Computed values

La2Ir5Zn5 in Pmmm by r2SCAN -> DOS at EF with SOC 0.63 per eV per atom, atomisation energy per atom including spin-orbit effects 4.45 eV atom⁻¹
C16H24MgN2O8 in P-1 by r²SCAN+rVV10 -> electron DOS mass mde 12 m_e, CB effective density of states at 300 K 1.1e+21 per cm³, spacing of the two lowest CBs 0.01 eV, mh 35 m_e, effective hole mass for density of states calculations 19 m_e, effective valence band density of states (300 K) 2.1e+21 per cm³